Calculated properties

Calculations on a neutral P-on-Ga antisite (site 1 of 2) in InGa6P7 in R3 (28-atom simulation cell, with respect to the elemental phases) with PBEsol+D3(BJ) (remark: doubtful: it includes the strain energy of another functional's geometry) yield a defect formation energy of 2.68 eV.
Calculations on the (100) surface of CsLi2Sb in Pmmn (19.1 Å film) with r²SCAN+SOC (remark: doubtful: it includes the strain energy of another functional's geometry) yield a surface energy σ of 0.46 J/m2.
Calculations on Au incorporated on the Pd sublattice in CaPd4Ge2 in P4_2/mnm (1-in-16 replacement) with MS0 (remark: doubtful: it includes the strain energy of another functional's geometry) yield a ΔE_sub of 0.52 eV.
As measured, MnAl (τ, P4/mmm) has an ordered moment of 1.94 μB (for Mn). With HSE, we obtain for MnAl in Pm-3m a net spin magnetization integrated over the cell of 53.05 μB and a largest atomic spin magnetic moment of 3.467 μB.
With PET-OMAD-S (machine-learned potential), we obtain for neutral He at an interstitial site in Ba3PtAs4 in Immm (40-atom simulation cell, with respect to the elemental phases) a defect formation energy of 0.36 eV.
Calculations on the Y2CuSe (100) surface in Cmcm (film 11.6 angstroms in thickness) with DFT-LDA (remark: doubtful: it includes the strain energy of another functional's geometry) yield a surface energy σ of 1.40 J/m2.
With GGA-PBEsol, we obtain for Si incorporated on the B sublattice in AlBNP in P3m1 (1-in-9 replacement) (remark: doubtful) a net spin magnetization integrated over the cell of 0.159 μB and a largest atomic spin magnetic moment of 0.004 μB.
Calculations on the Ba4Bi2O (100) surface in I4mm (film 5.2 angstroms in thickness) with GGA-PBEsol (remark: doubtful: the cells may differ in a second way, such as a distortion that only some of them made, so their differences needn't come from the stated change) yield a computed direct band gap of 0.648 eV.
Calculations on Be2CdSe3 in Cc with HSE yield a heat of formation of -0.83 eV atom⁻¹.
Calculations on the Mg7In2 (11-20) surface in P-31m (film 11.0 angstroms in thickness) with r²SCAN yield an average distance from each atom to its closest neighbor of 3.044 Å, a film thickness t from the outermost nuclear positions of 9.651 Å and a smallest interatomic separation of 2.986 Å.
Calculations on the HfZr3NbN5 (010) surface in Imm2 (film 4.5 angstroms in thickness) with r²SCAN yield a surface energy σ of 1.52 J/m2.
With r²SCAN+D3(BJ), we obtain for Ag incorporated on the Cd sublattice (site 2 of 2) in AcCd2BiO6 in R3 (1-in-6 replacement) a net spin magnetization integrated over the cell of 1 μB and a largest atomic spin magnetic moment of 0.395 μB.